At the PBEsol level, PoAlGaSe4 in #82 shows a volume per atom of 26 Å³/atom.
At the PET-OMat-S (machine-learned potential) level, Zn2Mg2SeTe3 in R3m shows an elastic stiffness c44 of 13.39 GPa, a Poisson's ratio νH in the Hill approximation of 0.315, a vL (polycrystal) of 3.765 km/s, a polycrystalline transverse sound velocity of 1.956 km/s and a θD from the mean sound velocity of 209.4 K.
At the r2SCAN level, Cd3MgS2Se2 in #160 (external pressure of 1.5 GPa) shows a lowest zone-center optical phonon frequency (negative if imaginary) of 26.81 cm-1, a ⟨ε∞⟩ of 5.435 and a direction-averaged n(0) of 2.331.
At the PET-MAD-S 1.6 (machine-learned potential) level, rock-salt TiC in Fm-3m (-1% uniaxial strain along [111]) (remark: without LO-TO splitting) shows an ω_max(Γ) of 478 cm-1.
At the LDA level, ordered InSe0.25S0.75 in #8 (under biaxial strain of -1% in the (100) plane) shows a calculated Eg of 0.7 eV.
At the LDA level, In2CuAgTe4 in #121 (under biaxial strain of -2% in the (001) plane) shows a volume per atom of 30 Å³/atom.
At the PBEsol level, HgCd2S2Se in #44 shows a volume per atom of 26 Å³/atom.
According to PBEsol, CaBaSbBr in #166 has a formation energy of -1.6 eV atom⁻¹.
At the GW (G₀W₀@r2SCAN) level, InSrClBr2 in #11 shows a calculated Eg of 4.7 eV.
At the PBEsol level, PdNiCo in #44 shows a Poisson's ratio νH in the Hill approximation of 0.309, a vL (polycrystal) of 5.774 km/s, a polycrystalline transverse sound velocity of 3.037 km/s and a θD from the mean sound velocity of 442.4 K.
At the GFN1-xTB (tight binding) level, SnGeSi4 in I-4m2 (-2.25% biaxial strain in the (001) plane) shows a strain energy Es of 7.948 meV/atom and a mean in-plane stress (negative in compression) of -2.436 GPa.
At the SevenNet-0+D3(BJ) (machine-learned potential) level, Hf2PbSrO6 in #44 shows a formation energy of -3.1 eV atom⁻¹.